Calculated properties

CaPt2Si2 (P4/nmm) by r²SCAN → C_abs/V of a small sphere in water (400–700 nm) 29 μm²/μm³, C_abs/V of a small sphere in water (700–1350 nm) 4.6 μm²/μm³
Pd8Bi (I4/mmm) by r²SCAN → C_abs/V of a small sphere in water (400–700 nm) 17 μm²/μm³, C_abs/V of a small sphere in water (700–1350 nm) 3.6 μm²/μm³
monoclinic La₆AsSe₅ (C2/m, #12) by r²SCAN+rVV10 → C_abs/V of a small sphere in water (400–700 nm) 19 μm²/μm³, C_abs/V of a small sphere in water (700–1350 nm) 28 μm²/μm³
tetragonal Sn₃Ni₁₂Ta (P4/mmm, #123) by r²SCAN → C_abs/V of a small sphere in water (400–700 nm) 16 μm²/μm³, C_abs/V of a small sphere in water (700–1350 nm) 2.9 μm²/μm³